Within PBEsol + non-self-consistent spin-orbit coupling on rescaled r²SCAN geometries, an isolated 1.17 nm thick (10$\bar{1}$0) slab of trigonal Pt$_{2}$Al$_{3}$ (P$\bar{3}$m1, No. 164) (10-atomic-layer slab, Al termination on both surfaces, 300 K, current ∥ [1$\bar{2}$10]) (remark: not checked against measurements) is found to have a ballistic conductance divided by width (G$_{b}$/W) of 5.11 G₀/nm, a ballistic Landauer conductance per cross-sectional area G/A of 0.340 ×10¹⁵ S/m², a specific ballistic conductance (G/A) divided by its bulk value of 0.711 and a ratio of electrical conductivity to that of the bulk for a common constant relaxation time of 0.632.
Within PBEsol on rescaled r²SCAN geometries, an isolated 0.65 nm thick (0001) slab of hexagonal osmium (P6$_{3}$/mmc, No. 194) (thickness: 3 atomic layers, top-side adsorbate: ordered N at 7.7 atoms/nm², temperature: 300 K, transport direction: [11$\bar{2}$0]) (remark: not checked against measurements) is found to have a ballistic conductance divided by width (G$_{b}$/W) of 9.57 G₀/nm, a ballistic Landauer conductance per cross-sectional area G/A of 1.15 ×10¹⁵ S/m², a specific ballistic conductance (G/A) divided by its bulk value of 0.966, a ratio of electrical conductivity to that of the bulk for a common constant relaxation time of 0.560 and a G$_{bal}$/G$_{bal}$,clean along the same crystal direction of 0.762.
An isolated 3.1 nm thick (110) slab of cubic PtAl (P2$_{1}$3, No. 198) (conduction along [1$\bar{1}$0] at 300 K, slab of 54 atomic layers cleaved to leave Al 0.65 Å above the underlying Al/Pt plane on each face) was studied in RPBE on rescaled r²SCAN geometries (remark: not checked against measurements), where its ballistic conductance per unit width at E − E$_{F}$ = -0.2 eV equals 12.9 G₀/nm, its ballistic conductance per unit width at E − E$_{F}$ = -0.1 eV equals 11.7 G₀/nm, its ballistic conductance per unit width at E − E$_{F}$ = +0.1 eV equals 10.9 G₀/nm and its ballistic conductance per unit width at E − E$_{F}$ = +0.2 eV equals 9.65 G₀/nm.
Within r2SCAN meta-GGA, an isolated 3.92 nm thick (0001) slab of trigonal tantalum heminitride (P$\bar{3}$m1, No. 164) (24 atomic planes, Ta termination top and bottom, bulk-truncated d$_{12}$(Ta–N) = 1.26 Å, 300 K, I ∥ [1$\bar{1}$00]) (remark: not checked against measurements) is found to have a ballistic conductance per unit width at E − E$_{F}$ = -0.2 eV of 25.6 G₀/nm, a ballistic conductance per unit width at E − E$_{F}$ = -0.1 eV of 24.6 G₀/nm, a ballistic conductance per unit width at E − E$_{F}$ = +0.1 eV of 28.6 G₀/nm and a ballistic conductance per unit width at E − E$_{F}$ = +0.2 eV of 29.3 G₀/nm.
An isolated 1.19 nm thick (111) slab of cubic gold (Fm$\bar{3}$m, No. 225) (thickness: 5 atomic layers, top-side adsorbate: ordered O at 6.8 atoms/nm², temperature: 300 K, transport direction: [10$\bar{1}$]) was studied in PBEsol + non-self-consistent spin-orbit coupling on rescaled r²SCAN geometries (remark: not checked against measurements; partly reconstructed from the ideal cut), where its ballistic conductance divided by width (G$_{b}$/W) equals 8.71 G₀/nm, its ballistic Landauer conductance per cross-sectional area G/A equals 0.573 ×10¹⁵ S/m², its specific ballistic conductance (G/A) divided by its bulk value equals 0.625, its ratio of electrical conductivity to that of the bulk for a common constant relaxation time equals 0.464 and its G$_{bal}$/G$_{bal}$,clean along the same crystal direction equals 0.604.
An isolated 1.12 nm thick (0001) slab of hexagonal rhenium (P6$_{3}$/mmc, No. 194) (5-monolayer film, J ∥ [1$\bar{1}$00], 300 K) was studied in RPBE on rescaled r²SCAN geometries (remark: not checked against measurements), where its ballistic conductance divided by width (G$_{b}$/W) equals 18.4 G₀/nm, its ballistic Landauer conductance per cross-sectional area G/A equals 1.27 ×10¹⁵ S/m², its specific ballistic conductance (G/A) divided by its bulk value equals 1.15 and its ratio of electrical conductivity to that of the bulk for a common constant relaxation time equals 1.29.
A free-standing 1.06 nm thick (110) film of OsAl (Pm-3m) (5 atomic layers, 300 K, current along [001]) was studied in RPBE on rescaled r²SCAN geometries (remark: not checked against measurements), where its ballistic conductance divided by width (G$_{b}$/W) equals 15.1 G₀/nm, its ballistic Landauer conductance per cross-sectional area G/A equals 1.09 ×10¹⁵ S/m², its specific ballistic conductance (G/A) divided by its bulk value equals 0.888 and its ratio of electrical conductivity to that of the bulk for a common constant relaxation time equals 0.658.
Within PBEsol on rescaled r²SCAN geometries, an isolated 0.83 nm thick (101) slab of tetragonal zirconium trialuminide (I4/mmm, No. 139) (D0₂₃, 17 atomic layers, symmetric Al termination, cleaved 0.49 Å above the next Al plane, 300 K, transport along [1$\bar{1}$$\bar{1}$]) (remark: not checked against measurements) is found to have a ballistic conductance per unit width at E − E$_{F}$ = -0.2 eV of 3.90 G₀/nm, a ballistic conductance per unit width at E − E$_{F}$ = -0.1 eV of 3.46 G₀/nm, a ballistic conductance per unit width at E − E$_{F}$ = +0.1 eV of 3.50 G₀/nm and a ballistic conductance per unit width at E − E$_{F}$ = +0.2 eV of 3.85 G₀/nm.
Within r2SCAN meta-GGA, an isolated 0.44 nm thick (10$\bar{1}$0) slab of trigonal Pd$_{2}$Al$_{3}$ (P$\bar{3}$m1, No. 164) (4-atomic-layer slab, Al termination on both surfaces, 300 K, current ∥ [0001]) (remark: not checked against measurements; very sensitive to the Fermi level) is found to have a ballistic conductance per unit width at E − E$_{F}$ = -0.2 eV of 0.928 G₀/nm, a ballistic conductance per unit width at E − E$_{F}$ = -0.1 eV of 0.698 G₀/nm, a ballistic conductance per unit width at E − E$_{F}$ = +0.1 eV of 1.63 G₀/nm and a ballistic conductance per unit width at E − E$_{F}$ = +0.2 eV of 1.78 G₀/nm.
Within r2SCAN meta-GGA, a free-standing 0.74 nm thick (100) film of Ni2Si (Pnma) (18 atomic layers, both faces Ni-terminated and cut 0.63 Å above the next Ni layer, 300 K, current along [001]) (remark: not checked against measurements) is found to have a ballistic conductance divided by width (G$_{b}$/W) of 5.20 G₀/nm, a ballistic Landauer conductance per cross-sectional area G/A of 0.545 ×10¹⁵ S/m², a specific ballistic conductance (G/A) divided by its bulk value of 0.902 and a ratio of electrical conductivity to that of the bulk for a common constant relaxation time of 0.596.
Within RPBE on rescaled r²SCAN geometries, an isolated 1.03 nm thick (100) slab of tetragonal ditantalum silicide (I4/mcm, No. 140) (10-atomic-layer slab, Si termination on both surfaces, 300 K, current ∥ [001]) (remark: not checked against measurements) is found to have a ballistic conductance divided by width (G$_{b}$/W) of 7.17 G₀/nm, a ballistic Landauer conductance per cross-sectional area G/A of 0.535 ×10¹⁵ S/m², a specific ballistic conductance (G/A) divided by its bulk value of 1.08 and a ratio of electrical conductivity to that of the bulk for a common constant relaxation time of 1.21.
Within PBEsol on rescaled r²SCAN geometries, an isolated 0.35 nm thick (111) slab of cubic gold dialuminide (Fm$\bar{3}$m, No. 225) (3 atomic planes, Al termination top and bottom, bulk-truncated d$_{12}$(Al–Au) = 0.87 Å, 300 K, I ∥ [1$\bar{2}$1]) (remark: not checked against measurements) is found to have a ballistic conductance divided by width (G$_{b}$/W) of 4.48 G₀/nm, a ballistic Landauer conductance per cross-sectional area G/A of 1.00 ×10¹⁵ S/m², a specific ballistic conductance (G/A) divided by its bulk value of 1.34 and a ratio of electrical conductivity to that of the bulk for a common constant relaxation time of 1.33.